Computed values

## rhombohedral In4GaP4As [R3m]
r2SCAN results
lowest optical-branch frequency at the BZ center (negative for an imaginary mode): 37.17 cm^-1

## tetragonal SnTiPb2O6 [P4/mmm]
PBEsol results
lowest optical-branch frequency at the BZ center (negative for an imaginary mode): -205.0 cm^-1

## trigonal Al6As2PSb3 [P31m]
SevenNet-l3i5 (machine-learned potential) results
lowest optical-branch frequency at the BZ center (negative for an imaginary mode): 70.25 cm^-1

## monoclinic SnMo2TiSe8 [C2/m]
SevenNet-0 (machine-learned potential) results
lowest optical-branch frequency at the BZ center (negative for an imaginary mode): -71.55 cm^-1

## trigonal Sn2GeC [P3m1]
PET-OMAD-S (machine-learned potential) results
lowest optical-branch frequency at the BZ center (negative for an imaginary mode): 57.53 cm^-1

## hexagonal niobium monophosphide (NbP) [P63/mmc]
PET-MAD-S 1.6 (machine-learned potential) results
remark: doubtful: it relaxed to a cell whose proportions differ from the given one's by over 8%
lowest optical-branch frequency at the BZ center (negative for an imaginary mode): 119.9 cm^-1

## orthorhombic NiCo2Mo3 [Cmmm]
PET-OMat-S (machine-learned potential) results
lowest optical-branch frequency at the BZ center (negative for an imaginary mode): 146.9 cm^-1

## antifluorite Na2Se [Fm-3m], +2% biaxial strain in the (110) plane, other dimensions held
PBEsol results
lowest optical-branch frequency at the BZ center (negative for an imaginary mode): 143.8 cm^-1
mean clamped-ion dielectric constant: 3.982
direction-averaged n(0): 1.995

## cubic AgAuMg2 [Fm-3m]
LDA results
lowest optical-branch frequency at the BZ center (negative for an imaginary mode): 81.37 cm^-1

## monoclinic Sn3Si5 [Pm]
PBE results
lowest optical-branch frequency at the BZ center (negative for an imaginary mode): 53.61 cm^-1

## orthorhombic Ti3TaO8 [Cmmm]
PET-OMat-S (machine-learned potential) results
lowest optical-branch frequency at the BZ center (negative for an imaginary mode): 100.3 cm^-1

## wurtzite AlN [P63mc], -0.5% biaxial strain in the (0001) plane
PBE results
lowest optical-branch frequency at the BZ center (negative for an imaginary mode): 235.4 cm^-1

## Ga2AlN3 [R3], +1.2% biaxial strain in the (0001) plane
PBE results
lowest optical-branch frequency at the BZ center (negative for an imaginary mode): 153.5 cm^-1
mean clamped-ion dielectric constant: 5.510

## trigonal Se [P3221], +6.75% shear strain between [1-100] and [0001]
PET-MAD-S 1.6+D3(BJ) (machine-learned potential) results
remark: doubtful: it relaxed to a cell whose proportions differ from the given one's by over 8%
lowest optical-branch frequency at the BZ center (negative for an imaginary mode): 93.37 cm^-1

## tetragonal lead(II) titanate [P4mm], +3% biaxial strain in the (001) plane
PBEsol results
remark: doubtful
lowest optical-branch frequency at the BZ center (negative for an imaginary mode): -95.29 cm^-1

## In3GaSe3S [P3m1]
PET-OMAD-S+D3(BJ) (machine-learned potential) results
lowest optical-branch frequency at the BZ center (negative for an imaginary mode): 22.35 cm^-1

## trigonal HfSi7C8 [P3m1]
MACE-MPA-0 (machine-learned potential) results
lowest optical-branch frequency at the BZ center (negative for an imaginary mode): -25.40 cm^-1

## orthorhombic MnInSr2O5F [Pmmm]
MACE-MPA-0 (machine-learned potential) results
remark: not the ground state
lowest optical-branch frequency at the BZ center (negative for an imaginary mode): -108.0 cm^-1

## rhombohedral TlYO3 [R32], on the lattice of YInO3
PBE results
lowest optical-branch frequency at the BZ center (negative for an imaginary mode): 104.4 cm^-1

## cubic Rb4Br3Cl [Pm-3m]
PET-OMAD-S (machine-learned potential) results
lowest optical-branch frequency at the BZ center (negative for an imaginary mode): 33.25 cm^-1

## hexagonal hafnium(IV) carbide (HfC) [P63mc], -1.5% biaxial strain in the (0001) plane, other dimensions held
PBE results
lowest optical-branch frequency at the BZ center (negative for an imaginary mode): 68.98 cm^-1

## zinc-blende InP [F-43m], +1% uniaxial strain along [111]
GFN1-xTB (tight binding) results
lowest optical-branch frequency at the BZ center (negative for an imaginary mode): 328.8 cm^-1

## marcasite ferrous disulfide [Pnnm], +2% biaxial strain in the (001) plane
r2SCAN results
lowest optical-branch frequency at the BZ center (negative for an imaginary mode): 205.8 cm^-1

## tetragonal CoRuBi2O6 [P4/mmm]
SevenNet-0 (machine-learned potential) results
lowest optical-branch frequency at the BZ center (negative for an imaginary mode): -279.8 cm^-1